Computed values

Q: What does PET-MAD-S 1.6 (machine-learned potential) give for InZn2AgSe4 (Pm, monoclinic) (-1.2% (001) biaxial strain)?
A: The ΔE vs. the undeformed cell is 1.851 meV per atom and the mean in-plane stress σ_∥ (positive = tensile) is -0.977 GPa.

Q: What does PBE+D3(BJ) give for ordered In0.25Ga0.75Se0.75S0.25 (P3m1, trigonal) (-1.6% (0001) biaxial strain)?
A: The ΔE vs. the undeformed cell is 4.610 meV per atom and the mean in-plane stress σ_∥ (positive = tensile) is -1.750 GPa.

Q: What does PET-OMAD-S (machine-learned potential) give for ordered AlP0.25Sb0.25As0.5 (I-4, tetragonal) (+0.8% (001) biaxial strain)?
A: The ΔE vs. the undeformed cell is 0.919 meV per atom and the mean in-plane stress σ_∥ (positive = tensile) is 0.775 GPa.

Q: What does PET-OMat-S (machine-learned potential) give for arsenopyrite (FeAsS) (-3% (100) biaxial strain)?
A: The ΔE vs. the undeformed cell is 34.03 meV per atom and the mean in-plane stress σ_∥ (positive = tensile) is -13.50 GPa.

Q: What does MACE-MPA-0 (machine-learned potential) give for ordered Mg0.5Cd0.25Hg0.25Te (Cm, monoclinic) (+0.75% (001) biaxial strain)?
A: The ΔE vs. the undeformed cell is 0.570 meV per atom and the mean in-plane stress σ_∥ (positive = tensile) is 0.340 GPa.

Q: What does SevenNet-l3i5 (machine-learned potential) give for Na2GeO3 (Cmc21, orthorhombic) (+0.75% (001) biaxial strain)?
A: The ΔE vs. the undeformed cell is 0.563 meV per atom and the mean in-plane stress σ_∥ (positive = tensile) is 0.821 GPa.

Q: What does SevenNet-0 (machine-learned potential) give for C15 Co2Ti (Fd-3m, cubic) (under uniaxial strain of -1.5% in the [001] direction)?
A: The ΔE vs. the undeformed cell is 0.980 meV per atom and the uniaxial stress σ (positive in tension) is -1.713 GPa.

Q: What does PET-OMAD-S (machine-learned potential) give for Ti (P6/mmm) (+3% biaxial strain in the (10-10) plane, other dimensions held)?
A: The ΔE vs. the undeformed cell is 20.67 meV per atom and the mean in-plane stress σ_∥ (positive = tensile) is 6.676 GPa.